1. rhombohedral Li₃Tl₃MgBr₈ in R-3m, No. 166: HSE06 hybrid DFT calculated band gap 2.66 eV
2. cubic Rb₂MgSnCl₆ in Fm-3m, No. 225: r2SCAN+rVV10 band centre from the valence band top (filled shells, Cl 3p) -2.64 eV
3. tetragonal CaLa₂Pd₉ in P4/mmm, No. 123: r2SCAN meta-GGA states at the Fermi level 0.34 per eV per atom
4. In3SnI5 in P21/c: r2SCAN+rVV10 energy of formation -0.52 eV per atom
5. monoclinic CaCuP₂O₇ in P2₁/c, No. 14: r2SCAN+U mean spins with what they induce (Cu) 1 μB
6. Ti2CoNi in P4/mmm: r2SCAN meta-GGA energy of formation -0.36 eV per atom
7. triclinic Ca(BC₄N₄)₂·3H₂O in P-1, No. 2: r2SCAN + spin-orbit coupling valence spin splitting 0.00 meV, valence spin splitting coefficient α 0.00 eV Å, conduction spin splitting 0.00 meV, conduction spin splitting coefficient α 0.00 eV Å
8. Sc3PdGa2AlGe2 in Amm2: r2SCAN meta-GGA bulk modulus 105 GPa
9. orthorhombic C₂H₈Br₂Si₂ in Pbca, No. 61: HSE06 hybrid DFT calculated band gap 5.97 eV
10. trigonal ZnMn₂O₈ in P-3, No. 147: r2SCAN+rVV10 electron density of states mass 3.1 m_e, effective density of conduction states at 300 K 1.4e+20 per cm³, distance to the next conduction band 0.35 eV, hole mass 3.8 m_e, hole density of states mass 16 m_e, effective density of valence states at 300 K 1.5e+21 per cm³
11. tetragonal Y₅Pt₂In in I4/mcm, No. 140: r2SCAN meta-GGA states at Fermi level with spin-orbit coupling 0.96 per eV per atom
12. cubic TiMnCoSi in F-43m, No. 216: r2SCAN meta-GGA nearest neighbours (Mn–Si) 2.46 Å, nearest neighbours (Ti–Co) 2.46 Å